Crystal	Symmetry	Case	Functional	Remark	Result
polar orthorhombic (Pca21) HfO2 with Er on 12.5% of the cation sites and compensating vacancies on 3.12% of the O sites	-	stress-free, one quasi-random Hf28Er4O62 cell, uniform polarization reversal with the polar and spacer layers swapping roles	HSE06 on r2SCAN+rVV10 geometries	not checked against measurements	switching barrier 46.9 meV per formula unit
amorphous indium zinc oxide with an atomic In:Zn ratio of 1:3	-	O atom (bonded to 2 In and 2 Zn at 1.97 to 2.17 Å), defect-free, quenched sample 1	HSE06 on r2SCAN geometries	such values missed their lab check; a learned potential made the glass	quadrupole coupling C_Q of ¹⁷O -1.56 MHz
hydroxylated wurtzite ZnO(0001), with 5.6 bridging OH per nm²	-	C atom (in CH4InO; bonded to 3 H and In) of the adsorbed product of the step O-InMe2* + H2O → O-InMe(OH)* + CH4 (earlier: InMe3 binds at O-H and loses Me as CH4), coverage 0.92 per nm²	r2SCAN ΔSCF on r2SCAN+rVV10 geometries	not checked against measurements; the slab has an unscreened polarization field; the product may have lower forms	core-level C 1s binding-energy shift (relative to C bonded to 3 H and In in gaseous InMe3) -1.66 eV; initial-state part of the C 1s shift (relative to C bonded to 3 H and In in gaseous InMe3) -0.59 eV; final-state (screening) part of the C 1s shift (relative to C bonded to 3 H and In in gaseous InMe3) -1.07 eV
HCl* on Si-terminated C54-TiSi₂(111)	-	-	rev-vdW-DF2	this method missed its lab check on binding energies	harmonic free energy of adsorption at 10 Pa (200 °C) 0.73 eV; harmonic free energy of adsorption at 10 Pa (300 °C) 0.92 eV; harmonic free energy of adsorption at 10 Pa (400 °C) 1.10 eV
bare TiN(100)	-	C atom (bonded to 2 H, O and C) of intact adsorbed BuOH, coverage 0.86 per nm²	RPBE ΔSCF on r2SCAN+rVV10 geometries	its lab check passed, but had no case like this; the hole is probably overscreened in this small cell	core-level C 1s binding energy (from the Fermi level, calibrated to one measured line) 287.79 eV
YPb₃	Pm3̄m	r2SCAN structure	LAK + Boltzmann transport with a constant mean free path	not checked against measurements	transverse orbital magnetoresistance Δρ/ρ (averaged over three axes, with field times mean free path at 100 T nm) 2.9 %; transverse orbital magnetoresistance Δρ/ρ (averaged over three axes, with field times mean free path at 1000 T nm) 52 %; longitudinal orbital magnetoresistance Δρ/ρ (averaged over three axes, with field times mean free path at 100 T nm) 2.0 %; longitudinal orbital magnetoresistance Δρ/ρ (averaged over three axes, with field times mean free path at 1000 T nm) 29 %
alpha-Al2O3	R-3c	Pd on Al's site, net spin 2 μB at charge -1 and 1 μB at charge -2	DD-r2SCAN	such barriers missed their lab check, and real ones can be far lower	Marcus capture barrier (electron capture at charge -1) 0.44 eV
Au_Pd substitutional defect in amorphous Pd₇₈Cu₆Si₁₆	-	mean over sites	PBEsol on r2SCAN geometries	not checked against measurements; a learned potential made the glass; sites were chosen for an easy hop of the host's atom	binding energy to a neighbouring Pd vacancy (positive if they attract) 0.10 eV
Al(CH₃CH(CH₂)CH₃)2Cl on Al-terminated RuAl(100)	-	-	rev-vdW-DF2	this method missed its lab check on binding energies	harmonic free energy of adsorption at 10 Pa (200 °C) -0.57 eV; harmonic free energy of adsorption at 10 Pa (300 °C) -0.26 eV; harmonic free energy of adsorption at 10 Pa (400 °C) 0.04 eV
glassy In₂O₃	-	O atom (bonded to 4 In at 2.18 to 2.31 Å), defect-free, quenched sample 3	HSE06 on r2SCAN geometries	such values missed their lab check; a learned potential made the glass	quadrupole coupling C_Q of ¹⁷O -1.92 MHz
monoclinic hafnium oxide	P2₁/c	F–H complex (F_O–Hᵢ), on the O site with 3 Hf neighbours at a mean 2.08 Å, net spin 1 μB at charge +1 and 0 μB at charge 0, in a metastable form at charge +1	DD-r2SCAN	one charge is never the lowest (negative U); such values missed their lab check	relaxation energy (charge +1, from the geometry of charge 0) 1.78 eV; relaxation energy (charge 0, from the geometry of charge +1) 2.34 eV
cubic scandium oxide	Ia3̄	migration of the F interstitial, path: the lowest for long-range travel, charge -1	HSE	not checked against measurements	migration barrier 2.11 eV; migration volume (positive if pressure raises the barrier) 1.2 Å³; slope of the migration barrier with tensile biaxial strain in the (001) plane (minimum over orientations) -64 meV/%; slope of the migration barrier with tensile biaxial strain in the (001) plane (maximum over orientations) 70 meV/%; slope of the migration barrier with tensile strain under uniaxial stress along [110] (minimum over orientations) -24 meV/%; slope of the migration barrier with tensile strain under uniaxial stress along [110] (maximum over orientations) 31 meV/%
first transition state in the aqueous cleavage of the Si-O bond of Si(CH3)(OCH3)(CH2OC(O)(C(CH3)(=CH2)))-OCH3 by acid hydrolysis with H3O⁺	-	3 further explicit waters, etchant at 1 mol/L, associative path; at this point: Si-O forms and H transfer	ωB97M-V/SMD//B3LYP-D4	-	Si-O Wiberg bond order (bond to the leaving group) 0.51; intrinsic atomic orbital charge on the central Si 1.64 e; intrinsic atomic orbital charge on the leaving O -0.59 e; Si-O Wiberg bond order (forming bond) 0.16
one Cu atom on free-standing pristine graphene sheet under 2% biaxial tension	-	-	r2SCAN+rVV10	this method missed its lab check	binding energy (at its deepest site, against the free atom, positive if bound) 0.69 eV; energy relative to the free atom (at the transition state for passing through) 7.53 eV; energy relative to bulk Cu (at its deepest site) 3.44 eV; energy relative to bulk Cu (at the transition state for passing through) 11.66 eV
aqueous F⁻ attack on cluster-modeled low-k organosilicate (Si(CH₃)(OH)₂-OSiH₃) with Si-O bond rupture	-	3 further explicit waters, etchant at 1 mol/L, associative path	DLPNO-CCSD(T)/CBS//B3LYP-D4 plus ωB97M-V/SMD solvation	this method missed its lab check	Gibbs energy of the reactant complex relative to the separated reactants (25 °C) 23.7 kJ/mol; Gibbs energy of the first transition state relative to the separated reactants (Si-F forms, 25 °C) 63.3 kJ/mol; Gibbs energy of the intermediate relative to the separated reactants (adduct, 25 °C) 43.7 kJ/mol; Gibbs energy of the second transition state relative to the separated reactants (Si-O breaks, 25 °C) 67.0 kJ/mol; Gibbs energy of the product complex relative to the separated reactants (25 °C) 35.6 kJ/mol
amorphous SiO₂ film surface with an areal OH density of 4.1/nm²	-	reaction O-H* + Ru(C6H6)(chd) → O-Ru(C6H6)(chd·H)* (Ru(C6H6)(chd) = (benzene)(1,3-cyclohexadiene)ruthenium) at a full inhibitor layer of bis(dimethylamino)dimethylsilane (bound by SiMe2(NMe2)2 + H* → SiC4H12N* + C2H7N; 2.1 per nm²), 1.45 nm² cell, gas at 10 Pa	transition-state theory on optB88-vdW//r2SCAN+rVV10	not checked against measurements; one patch of a glass that a learned potential made; the product can fall back, so it assumes a further step that takes 1 s; the slab has a lower form; with estimated vibrations	log10 of the net rate per site in s⁻¹, ignoring competing reactions (150 °C) -19.9; log10 of the net rate per site in s⁻¹, ignoring competing reactions (250 °C) -19.0; log10 of the net rate per site in s⁻¹, ignoring competing reactions (350 °C) -18.4
N_O in amorphous In-Zn oxide (In:Zn = 5:1)	-	mean over sites, Fermi level at the conduction band minimum, against ½N2 and ½O2	r²SCAN	a learned potential made the glass; not checked against measurements, and a related check on crystals missed	formation energy (charge +1) 4.70 eV; formation energy (charge -1) 4.70 eV
amorphous indium zinc oxide with an atomic In:Zn ratio of 1:1	-	In atom (bonded to 6 O; 3.67 Å from the defect) at interstitial H (charge -1; as H on metal; nearest metals Zn at 1.7 Å, In at 1.8 Å, Zn at 2.5 Å, In at 2.8 Å and Zn at 3.3 Å)	LAK on r2SCAN geometries	such values missed their lab check, which had only other elements; a learned potential made the glass; usually not the lowest form at this charge	quadrupole coupling C_Q of ¹¹⁵In -241 MHz
zinc-blende silicon carbide	-	substitutional Pb impurity at the C site, neutral, 1e20 defects/cm³	r2SCAN + T-matrix and Boltzmann transport	this method missed its lab check	mean phonon-defect scattering rate from the mass change alone (2 THz) 5.5 ns⁻¹; mean phonon-defect scattering rate from the mass change alone (3 THz) 87 ns⁻¹; mean phonon-defect scattering rate from the mass change alone (4 THz) 940 ns⁻¹; mean phonon-defect scattering rate from the mass change alone (6 THz) 120 ns⁻¹; mean phonon-defect scattering rate from the mass change alone (8 THz) 64 ns⁻¹; mean phonon-defect scattering rate from the mass change alone (12 THz) 79 ns⁻¹
silicon	-	Zn-vacancy complex (Zn_Si–V_Si), charge -2, spin 1, about C3v symmetry, nucleus: Si with 4 Si at 2.35 to 2.37 Å, 2.37 Å from the atom with the most spin, mean of 6 alike	DD-PBE0 on HSE06 geometries	rough, as it's sensitive to the k-mesh; the isotropic part lacks core polarization	isotropic ²⁹Si hyperfine coupling a -7.13 MHz; axial ²⁹Si hyperfine coupling b (A∥ = a + 2b) -2.04 MHz
gaseous HfCp(NH2)3	-	name: triamido(cyclopentadienyl)hafnium	ωB97M-V//ωB97X-D3(BJ)	not checked against measurements	vertical ionization energy 8.60 eV; adiabatic ionization energy 7.92 eV
symmetric [11̄0] tilt grain boundary on the (114) plane in beta-tin	-	-	r²SCAN	r2SCAN puts another bulk phase lower; a lower structure may exist; may depend on the cell's size	shortest Sn-Sn distance 2.95 Å
amorphous In-Ga-Zn-O (In:Ga:Zn = 2:1:2)	-	O atom (bonded to 2 In and 2 Zn; 3.92 Å from the defect) at interstitial H (charge +1; as a hydroxyl; nearest metals Ga at 2.4 Å, In at 2.4 Å, In at 2.7 Å, Zn at 2.8 Å and Zn at 3.0 Å)	r²SCAN	not checked against measurements; a learned potential made the glass; without the cell's charged background, about 0.2 eV higher per unit of positive charge; with the core hole its sign may differ	initial-state O 1s binding-energy shift (relative to its element's mean in the defect-free film) 0.51 eV; initial-state O 1s binding-energy shift (relative to the same atom without the defect) 0.16 eV
HfO₂, polar orthorhombic Pca21 structure, O sublattice 4.69% vacant with no charge compensation	-	stress-free, Hf32O61 cell	GGA-PBEsol	not checked against measurements	mean static permittivity (at fixed strain) 22.8; mean optical permittivity 5.83; static permittivity along the long axis a (at fixed strain) 20.8; static permittivity along b (at fixed strain) 25.0; static permittivity along the polar axis c (at fixed strain) 22.4